tetragonal Mg2CoH5 | GGA-PBE | crystal density: 2.87 g/cm³ | energy above the convex hull of competing phases: -71 meV per atom | E_coh: 2.68 eV/atom; vs observed: density = 2.882 g/cm³
patronite VS4 in C2/c, monoclinic | r²SCAN+rVV10 | crystal density: 2.83 g/cm³ | energy above the convex hull of competing phases: -29 meV per atom | E_coh: 4.11 eV/atom; vs observed: density = 2.81 g/cm³ (patronite)
Fe2VSi in Fm-3m, no spin | r²SCAN | crystal density: 7.35 g/cm³ | E_coh: 4.93 eV/atom | N(E_F): 1.828 per eV per atom
CaTb2Mg2 in I4/mmm | GGA-PBE | crystal density: 4.52 g/cm³ | energy above the convex hull of competing phases: 20 meV per atom | N(E_F): 1.12 per eV per atom
FrCsTe in P-62m | r²SCAN+rVV10 | crystal density: 5.12 g/cm³ | energy above the convex hull of competing phases: 6 meV per atom
ThZrI8 in I-4 | r²SCAN+rVV10 | crystal density: 5.97 g/cm³ | energy above the convex hull of competing phases: 80 meV per atom | E_coh: 3.55 eV/atom
As in Im-3m, cubic | GGA-PBE | crystal density: 6.54 g/cm³ | energy above the convex hull of competing phases: 445 meV per atom | E_coh: 2.52 eV/atom | N(E_F): 0.55 per eV per atom; vs observed: As (R-3m): cohesive energy = 301.8 kJ/mol (enthalpy of atomisation); As (gray, rhombohedral, R-3m): density = 5720 kg/m³ (293 K)
KCdSb in P63/mmc, hexagonal | r²SCAN+rVV10 | crystal density: 4.52 g/cm³ | energy above the convex hull of competing phases: 29 meV per atom | E_coh: 2.17 eV/atom
Pa3NbS4 in Pm-3m, cubic | r²SCAN | crystal density: 9.60 g/cm³ | energy above the convex hull of competing phases: 111 meV per atom | E_coh: 6.18 eV/atom | N(E_F): 1.03 per eV per atom
Pd4CuZn3 in P4/mmm, tetragonal, spin-paired calculation | r²SCAN | crystal density: 10.36 g/cm³ | E_coh: 3.59 eV/atom | N(E_F): 0.218 per eV per atom
GdPd2In in Fm-3m, cubic | r²SCAN | crystal density: 10.27 g/cm³ | energy above the convex hull of competing phases: 31 meV per atom | E_coh: 4.46 eV/atom
Rb2PtAs2 in Cmcm, orthorhombic | r²SCAN | crystal density: 5.54 g/cm³ | E_coh: 3.20 eV/atom
YWO3N in Pc, monoclinic | r²SCAN+rVV10 | crystal density: 7.56 g/cm³ | E_coh: 6.94 eV/atom
YRe2Si2C in P4/mmm | r²SCAN | crystal density: 9.82 g/cm³ | E_coh: 6.42 eV/atom | N(E_F): 0.56 per eV per atom
Lu2Mg2Co15 in R-3m, rhombohedral | r²SCAN | crystal density: 8.70 g/cm³ | energy above the convex hull of competing phases: 48 meV per atom | E_coh: 4.40 eV/atom | N(E_F): 0.70 per eV per atom
LuPdPb in P63mc, hexagonal | r²SCAN | crystal density: 11.46 g/cm³ | energy above the convex hull of competing phases: 25 meV per atom | E_coh: 4.46 eV/atom | N(E_F): 0.75 per eV per atom